DFT results

We ran ωB97X-D3(BJ) on the gas-phase protolysis Sc(N(CH3)2)3 + HBr → Sc(N(CH3)2)2Br + HN(CH3)2 and found that its reacting Sc-N bond length in reactant 1 is 2.00 angstrom, its Mayer bond index for the Sc-N bond that reacts in the first reactant is 0.88, its q(Sc) (Hirshfeld, reactant 1) is 0.68 e, its H–Br interatomic distance for the bond undergoing reaction in the second reactant is 1.42 angstrom and its H–Br Mayer bond order in the second reactant (reacting bond) is 0.99. When the second transition state of Sc-N bond breaking during aqueous etching of ScN with H3PO4 (modeled by the Sc(OH)F(H2O)-NHSc(OH)2(H2O) cluster) (3 further explicit waters, etchant at 1 mol/L, a path on which the metal first binds the new group; at this point: Sc-N breaks and H transfer) is calculated with B3LYP-D4/C-PCM, the Sc–N distance to the leaving group is 2.890 angstrom and the magnitude of the imaginary frequency ν‡ is 164 cm^-1.